{"formula": "L12 Fe3Pt", "sg": "Pm-3m", "xc": "r2SCAN", "formation enthalpy [eV per atom]": -0.15}
{"formula": "Cs2KLaF6", "sg": "Fm-3m", "xc": "r2SCAN", "magnetic moment per atom [μ_B/atom]": 0.00}
{"formula": "2H-LiNbS2", "xc": "r2SCAN", "electron effective mass [m_0]": 0.60}
{"formula": "zavaritskite (BiOF)", "xc": "HSE06", "formation enthalpy [eV per atom]": -1.76}
{"formula": "CsSrAs", "sg": "Pnma", "xc": "G0W0 with spin-orbit coupling", "calculated Eg [eV]": 2.64}
{"formula": "BaMg3Al2", "sg": "P6/mmm", "xc": "PBEsol", "formation enthalpy [eV per atom]": -0.06}
{"formula": "La2O2Se", "sg": "P-3m1", "xc": "r2SCAN", "mass per unit volume [g/cm^3]": 6.20, "E_hull (compound itself excluded from the hull) [meV atom⁻¹]": -117, "cohesion energy [eV per atom]": 6.61}
{"formula": "PdAuBe", "sg": "P4mm", "xc": "r2SCAN", "calculated Eg [eV]": 0.00}